| Compound | Space group | Theory | Bulk modulus B [GPa] | lab value |
|---|---|---|---|---|
| diindium pentatelluride | I4/m | rev-vdW-DF2 | 20 | - |
| Au5Sb | R32 | PET-OMat-S (machine-learned potential) | 115 | - |
| fluorite-type cobalt disilicide | - | PBE | 173 | CoSi2 (Fm-3m): bulk modulus 158 GPa (298 K, 660 Å film on Si(100), from fitted C11 and C12, Brillouin scattering) |
| SnSi5 | P3m1 | PBEsol | 79 | - |
| Li2GaVO4 | C2/m | PET-OMat-S (machine-learned potential) | 122 | - |
| CdPt3 | Pm-3m | r2SCAN+rVV10 | 221 | - |
| LiCaHGeO4 | P21 | MACE-MPA-0+D3(BJ) (machine-learned potential) | 82 | - |
| BaCaHf2O6 | P4/mmm | PBEsol | 170 | - |
| cadmium tin arsenide | P-4m2 | MACE-MPA-0 (machine-learned potential) | 46 | - |
| HfVSi4 | Amm2 | PET-OMAD-S (machine-learned potential) | 146 | - |
| CoRuNi2Ge4 | Pm | MACE-MPA-0 (machine-learned potential) | 137 | - |
| IrRh2NiAl4 | Pmm2 | SevenNet-l3i5 (machine-learned potential) | 205 | - |